Calculated properties

According to DFT-PBEsol, orthorhombic MgHg₂Te₃ [Imm2, #44] has a softest optical mode frequency at q = 0 (negative if unstable) of 22.93 cm⁻¹. According to DFT-r2SCAN, α-silicon nitride ((112̄0) biaxial strain, ε = +4.5%) has a softest optical mode frequency at q = 0 (negative if unstable) of 211.4 cm⁻¹, an ε∞ (isotropic average) of 4.142 and a static refractive index n(0) averaged over directions of 2.035. Experiment gives unstrained Si3N4 (amorphous) an electronic permittivity of 4.2. Experiment gives unstrained Si3N4 (α, P31c) a refractive index of 2.1 (single crystal). At the DFT-PBEsol level, rhombohedral Cd₂BiSbO₆ [R3̄, #148] shows a softest optical mode frequency at q = 0 (negative if unstable) of 67.38 cm⁻¹, an ε∞ (isotropic average) of 5.581, a static refractive index n(0) averaged over directions of 2.362 and a birefringence n∥ − n⊥ relative to the optic axis of 0.053. At the r2SCAN+D3(BJ) level, CdI2-type nickel dioxide (uniaxial [11̄00] strain of -1.6%) shows a softest optical mode frequency at q = 0 (negative if unstable) of 531.2 cm⁻¹. At the DFT-r2SCAN level, monoclinic BaHfAs₂O₈ [C2/m, #12] shows a softest optical mode frequency at q = 0 (negative if unstable) of 26.82 cm⁻¹, an ε∞ (isotropic average) of 3.041 and a static refractive index n(0) averaged over directions of 1.744. At the GFN1-xTB (tight binding) level, Al4PAs2Sb [P-42m] shows a softest optical mode frequency at q = 0 (negative if unstable) of 32.58 cm⁻¹. According to DFT-r2SCAN, tetragonal Li₂TlGaS₄ [I4̄, #82] has a softest optical mode frequency at q = 0 (negative if unstable) of 79.19 cm⁻¹, an ε∞ (isotropic average) of 5.257, a static refractive index n(0) averaged over directions of 2.293 and a birefringence n∥ − n⊥ relative to the optic axis of 0.098. At the SevenNet-0 (machine-learned potential) level, cubic Y₂Sc₆C [Fm3̄m, #225] shows a softest optical mode frequency at q = 0 (negative if unstable) of 75.57 cm⁻¹.